First-principles data

Tl2Co(SO4)2·6H2O (P21/c, #14) | r2SCAN+U | electron effective mass for density of states calculations 20 m_0 | electron effective density of states (Nc) at 300 K 2.2e+21 cm⁻³ | energy separation to the next conduction band of the same spin 0.00 eV | spin splitting between the conduction band edges 0.66 eV | mh* (DOS) 18 m_0 | NV (300 K) 1.9e+21 cm⁻³
Sc2Zr5Al (Amm2) | r²SCAN | absorptive part of the interband relative permittivity at 3 eV 15 | absorptive part of the interband relative permittivity at 5 eV 7.0
SrAg2MnS4 (I-42m, #121) | r²SCAN | minimum Mn–S interatomic distance 2.29 angstrom | minimum Ag–S interatomic distance 2.53 angstrom | minimum Sr–S interatomic distance 3.15 angstrom
CuN4O10 (P21/m, #11) | HSE | magnitude of the largest Cu magnetic moment within atomic spheres 0.76 μB
Y6As3P2Te (C2/m) | r²SCAN | Y 4d PDOS at EF (states/eV/Y atom) 0.27 | As 4s PDOS at EF (states/eV/As atom) 0.001 | As 4p PDOS at EF (states/eV/As atom) 0.051 | P 3p PDOS at EF (states/eV/P atom) 0.046 | Te 5s PDOS at EF (states/eV/Te atom) 0.001 | Te 5p PDOS at EF (states/eV/Te atom) 0.050
Tl2Ga2Sb2O7 (P-3m1) | r²SCAN | electric field gradient Vzz at Sb -33.8 ×10²¹ V/m² | electric field gradient asymmetry η at the antimony nucleus 0.00 | absolute value of the nuclear quadrupole coupling constant of antimony 444 MHz | highest-frequency Sb NQR line 133 MHz
KEu(CO3)2 (C2/c, #15) | r²SCAN | theoretical electronic band gap 0.30 eV
YVFe10Co (Imm2, #44) | r²SCAN | formation energy -0.05 eV atom⁻¹